First-principles data

Task: estimate the DFT-PBEsol result for the band of the C-H stretch of CH bonded to two C and O (2 modes per cell) at the reacting site after the step O-SiMe3* + [AlMe2(OiPr)]2 → O-Al2Me3(OiPr)2* + SiMe4 (earlier: SiMe3(NMe2) binds at O-H and loses NMe2 as HNMe2) on SiO₂(101) (α-cristobalite, 4.9 single silanols/nm²) (simulation cell of 1.6 nm²) (remark: such values missed their lab check in r2SCAN+rVV10; the product may have lower forms).
Answer: intensity-weighted centroid of the harmonic frequencies 2943 1/cm